{"formula": "RuB", "sg": "No. 194", "xc": "WC", "computed energy band gap [eV]": 0.0}
{"formula": "MgPt3", "sg": "Pm-3m", "case": "(111) surface, 9.0 Å film", "xc": "PBEsol", "electron work function [eV]": 4.9}
{"formula": "InAl2C", "sg": "C2/m", "xc": "SevenNet-l3i5 (machine-learned potential)", "incompressibility [GPa]": 78}
{"formula": "Ca4Sb2N", "sg": "I4/mmm", "xc": "PBEsol", "incompressibility [GPa]": 51}
{"formula": "AgCu4Sn", "sg": "No. 216", "case": "neutral antisite silver on the copper sublattice, simulation box of 24 atoms", "xc": "LDA", "N(E) within ~0.4 eV of E_F [states/eV per atom]": 0.365}
{"formula": "Sc4GaC2Bi", "sg": "No. 187", "xc": "PBEsol", "cell volume per atom [Å³/atom]": 18}
{"formula": "HfW3N2", "sg": "No. 99", "xc": "HSE06", "N(E) within ~0.4 eV of E_F [states/eV per atom]": 0.239, "G_H [GPa]": 176.8, "aggregate Young's modulus Y (VRH) [GPa]": 449.6, "elastic stiffness c11 [GPa]": 567.8, "elastic stiffness c12 [GPa]": 237.8, "elastic stiffness c13 [GPa]": 196.0}
{"formula": "La3Pt2Si4", "sg": "No. 12", "case": "neutral platinum vacancy, pure-element reservoirs, 27-atom supercell", "xc": "r2SCAN", "formation enthalpy [eV]": 3.1}
{"formula": "Sr3BeN2O", "sg": "No. 123", "case": "(110) facet, 13.2-Å-thick slab", "xc": "PBEsol", "surface energy γ [J m⁻²]": 0.6}
{"formula": "Sr2AgGe2", "sg": "C2/m", "case": "(010) surface, 9.3 Å film", "xc": "HSE06", "computed energy band gap [eV]": 0.0}
{"formula": "TlCl", "sg": "No. 225", "case": "(001) facet, 9.5-Å-thick slab", "xc": "evGW0@r2SCAN", "computed minimum direct band gap [eV]": 5.290, "expt.": "bulk TlCl (CsCl structure, Pm-3m): smallest direct gap 3.41 eV (4.2 K, X6+ to X6-)"}
{"formula": "Mg2Si", "sg": "Pnma", "case": "(001) surface, 4.0 Å film", "xc": "HISS", "conduction band minimum below the vacuum level [eV]": 2.8}
{"formula": "La3Ga3Ge", "sg": "No. 44", "case": "(010) facet, 6.6-Å-thick slab", "xc": "HSE06", "remark": "doubtful: it includes the strain energy of another functional's geometry", "surface energy γ [J m⁻²]": 1.2}
{"formula": "Li4Ca3Si2N6", "sg": "C2/m", "case": "neutral N interstitial, 30-atom cell", "xc": "DD-RSH-CAM", "computed largest gap near E_F [eV]": 3.644, "computed E_LUMO − E_HOMO [eV]": 3.644, "total magnetization of the cell [μB]": 1, "maximum spin magnetic moment on a single atom [μB]": 0.334}
{"formula": "VCl3", "sg": "P-31m", "case": "sheet, 1 layer", "xc": "HSE06+D3", "ionization potential [eV]": 7.8}
{"formula": "Y2AuAg3", "sg": "No. 99", "case": "(110) facet, 10.4-Å-thick slab", "xc": "PBEsol", "remark": "doubtful", "N(E) within ~0.2 eV of E_F [states/eV per atom]": 0.584}